AlAsO₄ [Cmcm] was studied in AK13, where its electron band mass equals 0.55 m0.
Na₃AuS₂ [R32] (same cell size and shape as Ag₃AuS₂) was studied in HSE12s, where its electron band mass equals 0.54 m0.
Within GGA-PBEsol, MgGa₂O₄ [Cmce] is found to have an electron band mass of 0.28 m0.
K3In2Br5 [I4/mmm] was studied in MS0, where its electron band mass equals 0.37 m0.
Within r2SCAN+D3(BJ), ZrSnPtS₆ [P3m1] is found to have an electron band mass of 0.59 m0.
CsBe4As3 [P4/mmm] (-3% uniaxial strain along [001]) was studied in r²SCAN (remark: doubtful), where its electron band mass equals 0.26 m0.
Within AM05, Mg₂Hg₃ZnS₆ [P3m1] (under 0.5 GPa) is found to have an electron band mass of 0.11 m0.
AuAl₃In₂Se₈ [P4̄] (same cell size and shape as AgAl₃In₂Se₈) was studied in r²SCAN, where its electron band mass equals 0.19 m0.